compound & space group & method & ΔE$_{f}$ [eV per atom] \\
\hline
rhombohedral Hf$_{2}$Ni$_{3}$Sn$_{2}$ & R3m, no. 160 & DFT (r2SCAN) & -0.52 \\